Computed values

When Mo (molybdenum) (space group Im-3m) (under [221] uniaxial tensile stress) is calculated with PBEsol (remark: the same calculation in r2SCAN missed its lab check; in r2SCAN an instability sets in before the peak), the theoretical tensile strength, taken at the first true-stress peak is 34.1 GPa.
We ran r2SCAN on NiSi$_{2}$(111) (CaF2 structure type, Si termination) + 1 adsorbed Ru atom per surface unit of the calculation (cut leaving the top layer 0.78 Å over a (Ni) layer, lateral cell area 151 Å²) and found that its mean Ni-Ru bond length between added atoms and substrate is 2.68 Å and its mean Si-Ru bond length between added atoms and substrate is 2.30 Å.
When a slab model of the antipolar orthorhombic Pbca HfO$_{2}$ (001) surface (free-standing, 2 cation layers) (hkl relative to a 10.0 Å × 5.2 Å × 5.0 Å cell, unpassivated) is calculated with r²SCAN+rVV10 (remark: this method missed its lab check; the film left that phase as it relaxed, and what it became depends on the search), the interlayer relaxation between cation layers 1 and 2 relative to the bulk (numbered from the surface, averaged over both faces) is 9.2 %.
When Lu-substituted ZnO (P63mc, Zn-site dopant fraction 2.78%, dopant concentration 1.2×10²¹ cm⁻³) (neutral dopants arranged periodically, fixed undoped r2SCAN cell, without spin-orbit interaction) is calculated with TASK on r²SCAN geometries (remark: the same calculation in HSE06 missed its lab check), the BM shift (undoped host, RBA, same electron density n) is 1.281 eV, the m*$_{opt}$ (undoped host, rigid bands, same electron concentration) is 0.460 m₀ and the rigid-band unscreened plasma energy of the pristine host at equal electron density is 1.88 eV.
When the reaction NH3* → NH2* + H* on Rh(111) precovered with 6.0 NH per nm² (1.01 nm² cell) is calculated with r²SCAN+rVV10//rev-vdW-DF2 (remark: not checked against measurements; the slab's lower magnetic state isn't used), the energy change of the surface reaction, each species adsorbed on its own is 0.18 eV.
We ran r²SCAN+rVV10 on the reaction Si-O + NH3 → Si-NH2 + H-O of one molecule with one Si-O bond in amorphous SiO2 of ordinary density, built by bond switching (at one 1.61 Å bond picked as typical, with the attacked Si bonded to 4 O, and the leaving O to 2 Si at an angle of 132° to the bond) (remark: barely checked against measurements; the glass is a bond-switching model; probably about 0.2 eV too low, to judge by coupled cluster on molecules; the attacked bond doesn't fully break) and found that its saddle-point energy (isolated molecule + pristine glass taken as zero) is 1.76 eV and its activation energy relative to the molecule's lowest-energy state next to the bond is 2.04 eV.
We ran r²SCAN-D4/SMD//B3LYP-D4 with no outer waters on the reaction [GaCl$_{2}$(H$_{2}$O)$_{4}$]⁺ (octahedral, singlet) → [GaCl$_{2}$(H$_{2}$O)$_{3}$]⁺ (trigonal bipyramidal, singlet) in water (water in the balanced reaction taken as liquid) (remark: not checked against measurements) and found that its change in standard Gibbs free energy at 25 °C is 15.9 kJ mol⁻¹.
We ran r²SCAN with HSE06 band edges on the $\mathrm{Li_{Si}}$ defect in silicon-I (remark: such peaks were too low in GaN) and found that its peak photon energy emitted if hole capture by the -1 charge state is radiative is 0.61 eV.
When the gas-phase EI fragmentation TeO$_{2}$F$_{2}$ + e⁻ → [TeO$_{2}$F]⁺ (rearrangement ion) + F + 2e⁻ is calculated with r²SCAN-D4//ωB97X-D3(BJ) (remark: not checked against measurements), the thermodynamic energy threshold E$_{thr}$ at 0 K is 13.39 eV.
When Al(C2H5)2(acac) adsorbed on Al-terminated θ-CuAl2(001) (acac: acetylacetonate) is calculated with rev-vdW-DF2 (remark: this method missed its lab check on binding energies), the adsorption Gibbs free energy ΔG$_{ads}$(T, p) at T = 200 °C and p = 10 Pa, harmonic approximation is -0.43 eV, the adsorption Gibbs free energy ΔG$_{ads}$(T, p) at T = 300 °C and p = 10 Pa, harmonic approximation is -0.09 eV and the adsorption Gibbs free energy ΔG$_{ads}$(T, p) at T = 400 °C and p = 10 Pa, harmonic approximation is 0.24 eV.
We ran HSE06 ΔSCF on r²SCAN geometries on interstitial H next to interstitial H in ZrSiO4 (space group I41/amd) (charge 0, atom: O with 1 Si at 1.62 Å and 2 Zr at 2.23 to 2.29 Å, 1.9 Å from the defect) (remark: such values missed their lab check) and found that its binding-energy shift of the O 1s photoemission peak from its position in the defect-free material is -0.36 eV.
When tetrakis(dimethylamido)hafnium adsorbed on a full inhibitor layer of butylphosphonic acid (bound by BuPO3H2 → PC4H10O3* + H*; 3.8 per nm²), less one molecule per cell, on pristine C54-TiSi$_{2}$(001) (lateral cell area: 1.57 nm²) is calculated with transition-state theory on rev-vdW-DF2//r²SCAN+rVV10 (remark: not checked against measurements; the slab has a lower form; with estimated vibrations), the log10 of the molecular desorption rate constant in s⁻¹ at 150 °C is 12.0.
When Al(NMe2)3 adsorbed on bare Co(0001) (coverage 0.68 per nm², intact) is calculated with rev-vdW-DF2, the d$_{min}$(Al_ads-Co_surf) is 2.52 Å.
We ran r²SCAN+rVV10 on the reaction HfCp(OMe)3 → Hf(C5H5)(OMe)2* + OMe* (HfCp(OMe)3 = (cyclopentadienyl)trimethoxohafnium) on wurtzite CoO(0001) with 5.7 bridging OH per nm² (a model of cobalt's native oxide) (1.40 nm² cell) (remark: other bonds change too; the saddle may be that of another motion) and found that its Bader charge of the reacting Co atom at the transition state is 1.28 e and its Bader charge of the reacting Hf atom at the transition state is 2.47 e.
When gaseous MgHCl⁺ (doublet, cation of: chlorohydridomagnesium) is calculated with ωB97X-D3(BJ), the Mg partial atomic charge (Hirshfeld) is 1.03 e, the H partial atomic charge (Hirshfeld) is 0.20 e, the Cl partial atomic charge (Hirshfeld) is -0.23 e, the Hirshfeld spin population on the Mg atom is 0.18, the Hirshfeld spin population on the H atom is 0.79 and the Hirshfeld spin population on the Cl atom is 0.02.
When the reaction CH3O* → CH3* + O* on N/Ti-terminated TiN(100) is calculated with optB88-vdW//rev-vdW-DF2 (remark: the same calculation in rev-vdW-DF2 missed its lab check; a structure isn't fully relaxed), the energy barrier for the surface reaction from the adsorbed initial state is 1.98 eV.
When an In atom (bonded to 5 O; to 6 O without the defect; 2.27 Å from the defect) at an O vacancy (charge 0; the missing O was bonded to 3 In and 1 Ga; nearest metals Ga at 1.5 Å, In at 1.8 Å, In at 2.3 Å, In at 2.8 Å and In at 3.8 Å) in amorphous In-Ga-Zn oxide (In:Ga:Zn = 4:1:1) is calculated with r2SCAN (remark: such values missed their lab check, which had only other elements; a learned potential made the glass), the C_Q(¹¹⁵In) is -111 MHz and the asymmetry η$_{Q}$ of the quadrupole coupling tensor is 0.31.
We ran B2GP-PLYP-D3(BJ)//ωB97X-D3(BJ) on the gas-phase dissociation Ti(NEtMe)3 → Ti(NEtMe)2 + NEtMe (remark: not checked against measurements) and found that its energy required to break the bond at T = 0 K is 3.61 eV.
We ran r2SCAN on an O atom (bonded to 1 In, 2 Ga and 1 Zn; 2.84 Å from the defect) at interstitial H (charge -1; as H on metal; nearest metals Ga at 1.6 Å, Zn at 1.9 Å, Zn at 2.3 Å, In at 3.0 Å and Zn at 3.2 Å) in a-InGaZnO (In:Ga:Zn = 1:1:2) (remark: such values missed their lab check; a learned potential made the glass; usually not the lowest form at this charge; includes a lasting rearrangement of the glass) and found that its ¹⁷O quadrupolar coupling constant C_Q is 3.35 MHz and its asymmetry η$_{Q}$ of the quadrupole coupling tensor is 0.56.
When SiH$_{4}$ adsorbate on the clean (110) surface of niobium (coverage 0.81 per nm², reacted: split into SiH (on Nb) and 3 × H (on Nb), 3 Si-H bonds opened) is calculated with RPBE, the d$_{min}$(Si_ads-Nb_surf) is 2.48 Å.
When the reaction Sn* + 4 F* + SiH4(g) → Sn vacancy + SnHF3(g) + SiH3F(g) at a top Sn atom (originally bonded to 6 F) on (001)-oriented SnF$_{4}$ surface (lateral cell area of 1.65 nm²) is calculated with HSE06-D3(BJ)//r²SCAN+rVV10 (remark: r2SCAN+rVV10 missed its lab check on which materials etch), the total reaction energy per atom removed is 2.98 eV.
We ran r²SCAN on an unrelaxed geometry taken from a crystal on gaseous Ti(C12H23P)2Cl4 (C12H23P has SMILES C1CCC(PC2CCCCC2)CC1) (from the crystal with space group P21/c, 2 formula units per primitive cell) and found that its energy of the S = 1 state relative to the S = 0 state is 217 kJ/mol.
When the $\mathrm{O_{C}}$-$\mathrm{V_{C}}$ associate in 4H-silicon carbide (space group P6$_{3}$mc) (4H polytype, charge -1, spin 1/2, on the hexagonal site of C and the quasi-cubic site of C, about Cs symmetry, nucleus: Si with 3 C at 1.90 to 1.97 Å and 1 Si at 2.42 Å, 2.42 Å from the atom with the most spin, mean of 2 alike) is calculated with PBEsol on HSE06 geometries, the integrated spin magnetization in the atom's Voronoi volume is 0.097 electrons.
We ran LAK on r²SCAN geometries on an O atom (bonded to 1 Ga and 2 Zn; 3.22 Å from the defect) at an O vacancy (charge +2; the missing O was bonded to 1 In and 2 Ga; nearest metals Ga at 2.2 Å, In at 2.5 Å, Ga at 2.7 Å, Ga at 3.2 Å and In at 3.7 Å) in amorphous InGaZnO4 (cooled at 3 K/ps) (remark: such values missed their lab check; a learned potential made the glass; includes a lasting rearrangement of the glass) and found that its ¹⁷O quadrupolar coupling constant C_Q is 3.18 MHz.
When the aqueous cleavage of the Sn-O bond of Sn(OH)3-OGa(OH)2(H2O) (a cluster model of an oxide of In, Ga, Zn or Sn, such as IGZO or ITO) by acid hydrolysis with H3O⁺ (3 further explicit waters, etchant at 1 mol/L, hydrolysis) is calculated with LC-ωPBE-D3(BJ)/SMD//B3LYP-D4 (remark: this method missed its lab check; the change with temperature is unreliable; the metal has fewer neighbors than in many solids, so may react far more easily than its film; the metal may hold too few waters; ωB97M-V's barriers on metals are below measured ones; forms with a further bridge, which can be much lower, were left out), the log10 of the reaction rate per bond in 1/s from the Eyring equation at 80 °C with 1 M etchant is 6.8 and the log10 of the reaction rate per bond in 1/s from the Eyring equation at 160 °C with 1 M etchant is 7.9.
When P absorbed interstitially just beneath the NiSi(111) surface with Ni/Si termination (axes b < a < c, 1.3 P atoms/nm², most stable site up to 2.15 Å deep) is calculated with rev-vdW-DF2 (remark: metastable, as a structure with a displaced host atom lies over 1 eV lower), the lowest of the three vibrational frequencies of P (host atoms fixed) is 242 cm⁻¹, the P vib. freq. (fixed host, 2nd highest of 3 modes) is 310 cm⁻¹ and the P local vibrational mode (LVM) frequency, highest of three, host frozen is 357 cm⁻¹.
When the reaction Hf(NMe2)4 → Hf(NMe2)3* + NMe2* (opening one of the surface's Si-N bonds; Hf(NMe2)4 = tetrakis(dimethylamido)hafnium) on Si$_{3}$N$_{4}$ (amorphous, 4.3 F and 4.3 NH per nm² of surface) (lateral cell area: 1.16 nm²) is calculated with r²SCAN+rVV10 (remark: this method missed its lab check on barriers; crowded by its periodic images; its edge-sharing tetrahedra may be unusually reactive; one patch of a glass that a learned potential made; the saddle may be that of another motion; the slab has a lower form), the surface reaction barrier starting from the adsorbed state is 0.43 eV and the energy of the transition state with respect to the separated reactants is -0.96 eV.
When gaseous SiH2I (name: iodosilyl radical) is calculated with CCSD(T)//ωB97X-D3(BJ) (remark: not checked against measurements), the vertical ionization potential is 8.34 eV, the EA_v is 1.41 eV, the adiabatic electron affinity is 2.18 eV and the VDE of the anion is 2.74 eV.
We ran PBE0-D3(BJ) on r²SCAN+rVV10 geometries on one triplet O2 molecule in silicon oxycarbide (amorphous, 9 at% C, 0 at% H, model formula Si$_{42}$C$_{10}$O$_{64}$) (site of lowest insertion energy in one supercell, nearest atom of the unperturbed glass 3.1 Å from its center, tightest contact O–O 3.02 Å) (remark: not checked against measurements; the glass is a bond-switching model; the search can miss sites where the gas takes an electron or reacts) and found that its ΔE$_{sol}$ (free gas → dissolved state, negative if exothermic) is -0.20 eV.
When the $\mathrm{F_{O}}$-$\mathrm{V_{O}}$ associate in ordered Hf$_{0.5}$Zr$_{0.5}$O$_{2}$ (space group Pc) (polar orthorhombic phase, Hf and Zr in alternate (001) planes, charge 0, spin 1/2, on the O site with 2 Hf and 1 Zr at a mean 2.11 Å and the O site with 2 Hf and 2 Zr at a mean 2.19 Å, about C1 symmetry, nucleus: O with 2 Hf at 2.03 to 2.17 Å and 1 Zr at 2.09 Å, 3.58 Å from the atom with the most spin) is calculated with HSE06, the spin-up minus spin-down p occupation in the atom's PAW sphere is 0.015 electrons.
We ran r²SCAN+rVV10//rev-vdW-DF2 on the reaction Ru(dmbd)(CO)3* → Ru(CH3C(CH)C(CH2)CH3)(CO)3* + H* on Ru(0001) precovered with 5.0 O per nm² (1.59 nm² cell, dmbd: 2,3-dimethylbutadiene) (remark: the same calculation in rev-vdW-DF2 missed its lab check on clean surfaces' barriers; it binds differently on the clean surface) and found that its difference in gas-referenced transition-state energy between the covered and clean surfaces (covered − clean) is 1.66 eV.
We ran LDA on wz-AlN:Mg,Hf with 16.7% Mg and 16.7% Hf as percentages of all cation sites ((0001) epitaxial film, -3% biaxial strain, alloy modeled by one Al$_{32}$Mg$_{8}$Hf$_{8}$N$_{48}$ SQS) (remark: not checked against measurements) and found that its a is 3.122 Å and its unit-cell dimension along the c axis is 5.139 Å.